{"compound": "(100) BiLaO₂Te surface", "space_group": "I4mm, no. 107", "system": "4.0 Å thick", "method": "HSE06", "surface energy per unit area [J/m²]": 0.55}